Simulation summary

At the vdW-DF2 level, Pd incorporated on the Cu sublattice (Pd_{Cu}) in AgCuIn₄ (Cccm) (1 out of 6) (remark: doubtful) shows a density of states within about 0.4 eV of the Fermi level of 0.372 states/eV per atom.

At the optB88-vdW level, ScHf₅C₆ (C2/m) shows a density of states within about 0.4 eV of the Fermi level of 0.229 states/eV per atom.

According to r2SCAN+D3(BJ), a neutral Pb vacancy in YbPb (P4/mmm) (32-atom cell) (remark: doubtful) has a density of states within about 0.4 eV of the Fermi level of 0.385 states/eV per atom.

According to r2SCAN-L, Zn incorporated on the Ag sublattice (Zn_{Ag}) in Y₃Ag₂Al (P4/mmm) (1 out of 8) has a density of states within about 0.4 eV of the Fermi level of 0.721 states/eV per atom.

According to r2SCAN, Nb substituting for Ti (next to 3 C and 1 N) in Ti8C3N2 (C2/m) (1 in 16) has a density of states within about 0.4 eV of the Fermi level of 0.473 states/eV per atom.

At the r2SCAN level, Sn substituting for Bi in FeBi2O6 (P42/mnm) (1 in 8) shows a density of states within about 0.4 eV of the Fermi level of 0.308 states/eV per atom, a spin polarisation near the Fermi level of 9.93 %, a net spin moment of the cell of 10.68 μB and a largest spin moment on one atom of 2.880 μB.

According to rev-vdW-DF2, Cu3Au-type Pt₃Sn has a density of states within about 0.4 eV of the Fermi level of 0.365 states/eV per atom.

According to HSE06, a neutral Pd-on-Sb antisite defect (Pd_{Sb}) in Hf₃Zr₃PdSb₂ (P31m) (27 atoms per supercell) has a density of states within about 0.4 eV of the Fermi level of 0.642 states/eV per atom.